First-principles data

r²SCAN+rVV10 run on monoclinic CsAgZrSe2S (P2_1/m) finished: band centre from the valence band top (filled shells, Se 4p) = -2.25 eV, electrons per atom (filled shells, S 3p) = 4.9, band centre from the valence band top (filled shells, S 3p) = -2.62 eV
r²SCAN+rVV10 run on trigonal KTlTcBr6 (P-31c) finished: band centre from the valence band top (filled shells, Tc 4d) = -2.92 eV, electrons per atom (filled shells, Br 4p) = 5.4, band centre from the valence band top (filled shells, Br 4p) = -1.92 eV
r²SCAN+rVV10 run on K2AuAlCl6 (C2) finished: band centre from the valence band top (filled shells, Cl 3p) = -2.26 eV
r²SCAN+rVV10 run on monoclinic Tl2Pb3ThTe6 (C2/m) finished: band centre from the valence band top (filled shells, Te 5p) = -2.10 eV
r²SCAN+rVV10 run on monoclinic TlCuZn2Br6 (C2/c) finished: band centre from the valence band top (filled shells, Zn 3d) = -7.10 eV, electrons per atom (filled shells, Br 4p) = 5.6, band centre from the valence band top (filled shells, Br 4p) = -3.17 eV
r²SCAN+U+rVV10 run on CsAgMoCl6 (P312) finished: band centre from the valence band top (filled shells, Cl 3p) = -2.71 eV
r²SCAN+rVV10 run on AuInSe2 (P-421m) finished: band centre from the valence band top (filled shells, Se 4p) = -2.52 eV
DFT (r2SCAN) run on rhombohedral AlCr2VS6 (R3) finished: band centre from the valence band top (filled shells, S 3p) = -3.23 eV
r²SCAN+rVV10 run on AgGaSnTe4 (I-4) finished: band centre from the valence band top (filled shells, Sn 5s) = -8.01 eV, electrons per atom (filled shells, Sn 5p) = 2.3, electrons per atom (filled shells, Te 5s) = 1.8, band centre from the valence band top (filled shells, Te 5s) = -11.03 eV, electrons per atom (filled shells, Te 5p) = 4.3, band centre from the valence band top (filled shells, Te 5p) = -2.46 eV
r²SCAN+rVV10 run on SrLaCuTe2S (Cmcm) finished: band centre from the valence band top (filled shells, Te 5s) = -10.49 eV, electrons per atom (filled shells, Te 5p) = 4.8, band centre from the valence band top (filled shells, Te 5p) = -2.06 eV, electrons per atom (filled shells, S 3p) = 5.0, band centre from the valence band top (filled shells, S 3p) = -3.23 eV
r²SCAN+rVV10 run on orthorhombic CsPbBr3 (Pnma) finished: band centre from the valence band top (filled shells, Br 4p) = -2.17 eV
r²SCAN+rVV10 run on triclinic Y7Cu3Te12 (P1) finished: band centre from the valence band top (filled shells, Te 5p) = -2.57 eV